rev-vdW-DF2 gives vanadium on W's site beside C on S's site in free-standing monolayer 2H-WS2 (remark: a lower bound, as the guest's own compounds aren't counted; not checked against measurements) a formation energy when neutral (W-rich, with V from bcc V and C from graphite) of 2.40 eV and a formation energy when neutral (S-rich, with V from bcc V and C from graphite) of 1.15 eV. HSE06 predicts that interstitial iron within the layer of free-standing single-layer 2H-WSe2 (remark: the same atoms are lower as another defect; a hybrid suits the metal reservoir poorly; not checked against measurements) has a neutral-state formation energy with body-centred cubic iron as the reference phase of 3.94 eV.